Computed values

Calculations on ZnCrAlS4 [Imma] with TASK yield a maximum local spin moment of 3.015 μ_B.

Calculations on Ba$_2$Hf$_3$O$_8$ [#12] with DFT-PBEsol yield a formation energy from the elements of -3.46 eV atom⁻¹.

Calculations on a neutral silicon vacancy (next to 6 Au and 3 Y) in YAuSi [#157] (27 atoms per supercell) with DFT-PBEsol yield a density of states within about 0.4 eV of the Fermi energy of 0.307 states/eV per atom.

With PBEsol+D3, we obtain for a neutral Ba vacancy (7-fold site) in Ba2CdBi2 [Cmc21] (30-atom cell, from the pure elements) (remark: doubtful: it includes the strain energy of another functional's geometry) an E$_{form}$ of 4.39 eV.